Computed values

PBEsol gives a sheet of WSSe (P-3m1) (1 layer) (remark: doubtful) an ionization potential of 5.7 eV. PET-OMat-S (machine-learned potential) gives a neutral Al-on-Ga antisite (Al<sub>Ga</sub>) in CuPt-ordered AlAs<sub>2</sub>Ga (R3m, #160) (28-atom simulation cell, with respect to the elemental phases) a defect formation enthalpy ΔH<sub>f</sub> of -0.3 eV. GLLB-SC gives the (110) facet of chalcopyrite copper gallium disulfide (9.5 Å thick film) a theoretical min. direct gap of 2.635 eV. In the lab, bulk CuGaS2 (I-42d) shows a band gap of 2.43 eV. SevenNet-0 (machine-learned potential) predicts that a neutral Sn vacancy (next to 6 Ag and 3 Sc) in ScAgSn (P31m) (27-atom cell, from the pure elements) has a defect formation enthalpy ΔH<sub>f</sub> of 1.2 eV. r²SCAN predicts that an O substitutional on C (O<sub>C</sub>) in CCrMo<sub>3</sub>N<sub>3</sub> (P3m1, #156) (1 in every 4 substituted) has a density of states within about 0.4 eV of the Fermi energy of 0.461 states/eV per atom. PET-OMat-S (machine-learned potential) predicts that the Fe-Ni compound Fe<sub>3</sub>Ni<sub>2</sub> (C2/m, #12) has an average volume per atom of 11 Å^3/atom. r²SCAN gives the (100) facet of calcium palladium silicide (CaPd<sub>2</sub>Si<sub>2</sub>) (I4/mmm, #139) (6.2 Å thick film) a vacuum work function of 3.9 eV. PBE predicts that a P substitutional on Te (P<sub>Te</sub>) in MnNiSeTe (P3m1, #156) (25% P doping) has an a of 3.799 Å, a lattice parameter c of 5.705 Å, a doped-site bond distance d<sub>avg</sub>, averaged over the 6 nearest neighbours of 2.302 Å and a lattice volume change on a per-atom basis of -5.297 %.